Simulation summary

At the LDA level, v$_\text{H}^{0}$ (4-fold site) in tetragonal BaCa$_{2}$Ti$_{2}$H$_{14}$ (space group I4/mmm, tetragonal) (38-atom cell) shows a net μ$_{spin}$ per cell of 1 μ_B and a largest single-site spin moment (m$_{max}$) of 0.288 μ_B.

According to CHGNet 0.3.0 (machine-learned potential), Rb2CoO3 (space group Cmce) (remark: not the ground state) has a cell volume per atom of 20.1 Å³ per atom.

According to HSE06, a neutral Ge vacancy (site 3 of 4) in Rh3IrGe4 (space group Pm) (32-atom cell) has a density of states within about 0.4 eV of the Fermi energy of 0.370 states/eV per atom.

At the rev-vdW-DF2 level, a freestanding sheet of hexagonal ordered In$_{0.5}$Ga$_{0.5}$S (space group P6$_{3}$mc, hexagonal) (1 layer) (remark: doubtful) shows an ionisation energy of 6.73 eV.

At the LDA level, a neutral As-on-P antisite (next to 1 Al and 3 Ga) in Ga5Al3P2As6 (space group Pm) (32-atom cell, from the pure elements) (remark: doubtful: it includes the strain energy of another functional's geometry) shows a ΔE$_{f}$ of 0.13 eV.

At the r²SCAN level, a neutral Rh vacancy in AgRhSnS4 (space group Imma) (28-atom cell, from the pure elements) shows a ΔE$_{f}$ of 4.67 eV.

According to PBEsol, a film, in (100) orientation, of BaPtGa$_{3}$ (about 11 Å thick, with Ge for the outermost Ga) has an E$_{vac}$ − E$_{F}$ of 3.73 eV.

According to HSE06, monoclinic MgSe (magnesium selenide) (space group Cm, monoclinic) has a cell volume per atom of 26.2 Å³ per atom.

According to PBEsol, orthorhombic Sc$_{2}$SbS(001) (space group Pnma, orthorhombic) (19.6 Å film) has a surface formation energy of 1.51 J m-2.

At the HSE06 level, tetragonal LiCu$_{3}$Cl$_{4}$ (space group I$\bar{4}$2m, tetragonal) shows an absorption edge at α = 10 μm⁻¹ of 5.421 eV, a R(589 nm) of 8.651 %, a 589 nm refractive index of 1.833, an extinction coefficient k at 589 nm of 0.000, a 193 nm refractive index of 2.162 and an extinction coefficient k at 193 nm of 0.344.

According to PBEsol, Sn$_\text{W}$ in χ-WCo$_{3}$ (1 in 6) has a lattice parameter a of 5.063 Å, a cell parameter along the c axis of 4.066 Å, a ⟨d⟩ from the doped site to its 12 NNs of 2.575 Å and a ΔV/V (per-atom volumes) of 1.224 %.

At the PET-MAD-S 1.6 (machine-learned potential) level, SnSi3C (space group Imm2) (remark: without LO-TO splitting) shows a highest phonon wavenumber at q = 0 (without LO–TO splitting) of 597 cm⁻¹.

According to PBEsol, tetragonal W$_{2}$CoPt(100) (space group I4/mmm, tetragonal) (9.4 Å film) has a calculated band gap of 0.00 eV.

According to SOGGA, trigonal Y$_{2}$ScN$_{3}$(11$\bar{2}$0) (space group P$\bar{3}$m1, trigonal) (6.7 Å film) has an E$_{vac}$ − E$_{CBM}$ of 1.96 eV.

At the PBEsol level, orthorhombic Sr$_{4}$Cu$_{3}$NiGe$_{2}$Si$_{2}$ (space group Fmm2, orthorhombic) (remark: doubtful: the cell and its end members may not have kept one structure) shows a mixing energy relative to Sr$_{2}$Ni$_{2}$GeSi and Sr$_{2}$Cu$_{2}$GeSi in the P4mm structure of 12.04 meV atom⁻¹.

At the PET-OMat-S (machine-learned potential) level, tetragonal NaLi$_{2}$CrO$_{4}$ (space group I$\bar{4}$2m, tetragonal) shows a B$_{0}$ of 54 GPa.

At the r²SCAN level, the (11-20) surface of Ti4AuC2As (space group P-6m2) (4.6 Å film) shows a density of states within about 0.2 eV of the Fermi energy of 0.583 states/eV per atom.

At the HSE06 level, rhombohedral LiHoSe$_{2}$(11$\bar{2}$0) (space group R$\bar{3}$m, rhombohedral) (4.0 Å film) shows an ionisation energy of 6.10 eV.

According to PBEsol, v$_\text{Ca}^{0}$ in tetragonal Ca$_{2}$Zn$_{7}$Ga (space group P$\bar{4}$m2, tetragonal) (30-atom cell, from the pure elements) has a ΔE$_{f}$ of 3.18 eV.

At the PBEsol level, a SrHfIr₂Al(100) slab (space group I4̄m2, tetragonal) (17.0 Å film) shows an E$_{vac}$ − E$_{F}$ of 3.65 eV.

At the optPBE-vdW level, rhombohedral Mn$_{3}$Fe$_{3}$Co(11$\bar{2}$0) (space group R3m, rhombohedral) (6.1 Å film) (remark: not the ground state; doubtful) shows a calculated band gap of 0.00 eV.

At the PBEsol level, tetragonal YCoSi(100) (space group P4/nmm, tetragonal) (3.9 Å film) shows a surface formation energy of 1.78 J m-2.

According to HSE06, Co$_\text{Pd}$ in Cu3Au-type PdCu$_{3}$ (1 in 8) (remark: doubtful) has a net μ$_{spin}$ per cell of 2.009 μ_B.

At the rev-vdW-DF2 level, monoclinic SrGe$_{2}$I$_{6}$ (space group C2/m, monoclinic) shows a min. optical phonon freq. at Γ (imag. as negative) of 24.51 cm⁻¹.

According to HISS, tetragonal YSi$_{3}$ (space group I4/mmm, tetragonal) has a density of states within about 0.4 eV of the Fermi energy of 0.283 states/eV per atom.

According to r²SCAN, the (001) surface of Mg4CuGa (space group C2/c) (7.2 Å film) has a density of states within about 0.2 eV of the Fermi energy of 0.395 states/eV per atom.

At the HSE06 level, W$_\text{Ti}$ (site 1 of 5) in tetragonal Ti$_{5}$Ta$_{3}$N$_{4}$ (space group P4mm, tetragonal) (1 in 20) shows a density of states within about 0.4 eV of the Fermi energy of 0.437 states/eV per atom.

According to r²SCAN, Rh$_\text{In}$ in orthorhombic InS (indium monosulfide) (space group Pnnm, orthorhombic) (1 in 16) has an energy of substitution of 1.48 eV.

According to DD-PBE0+SOC, tetragonal MgCdHg$_{2}$Se$_{4}$ (space group I$\bar{4}$2m, tetragonal) has a calculated widest band gap in the vicinity of the Fermi level of 0.859 eV and a calculated HOMO-LUMO energy gap ΔE$_{HL}$ of 0.859 eV.

At the r²SCAN+rVV10 level, a freestanding sheet of monoclinic WO$_{2}$Cl$_{2}$ (tungsten dichloride dioxide) (space group Cc, monoclinic) (2 layers) shows an E$_{vac}$ − E$_{CBM}$ of 5.85 eV.

At the SevenNet-l3i5 (machine-learned potential) level, Co substituting for Ni (next to 3 Ge and 3 Si) in Pt4Ni4Ge5Si3 (space group Cm) (1 in 8) shows an energy of substitution of 0.02 eV.

At the LDA level, Te$_\text{i}^{0}$ in trigonal Mo$_{3}$S$_{3}$Se$_{2}$Te (space group P3m1, trigonal) (36-atom cell, from the pure elements) (remark: doubtful: it includes the strain energy of another functional's geometry) shows a ΔE$_{f}$ of 2.29 eV.